DFT results

Y₂IrO₆ (space group P321, no. 150) | DFT-r2SCAN | shear modulus μ 42 GPa | Young's modulus 114 GPa
TaRh (space group Pmma, no. 51) | DFT-r2SCAN | average vacancy-set energy 2.06 eV
Na2Zr4(NO4)(PO4)5 (space group C2), no spin | DFT-HSE06 | theoretical smallest valence-to-conduction band separation at the same k-point 5.89 eV | crystallographic density D_x 3.20 g/cm³
SrLaMnSbO₆ (space group P2₁, no. 4) | r2SCAN+U | magnetic moment 0.00 μB per atom
CrV2O5 (space group C2/c) | DFT-HSE06 | volume per atom 10.1 A^3/atom
(001)-oriented ZrTa₂N surface (space group P4/nmm, no. 129) | DFT-r2SCAN | H adsorption energy (r2SCAN) 0.188 eV
ZnSnSbP (space group Cc, no. 9) | DFT-r2SCAN | crystallographic density D_x 5.24 g/cm³ | formation energy with respect to competing phases 27 meV atom⁻¹ | E_coh per atom 2.83 eV per atom
Nb₃Sb₂Te₅ (space group Pm3̄m, no. 221) | r2SCANh | ΔE_f -0.51 eV per atom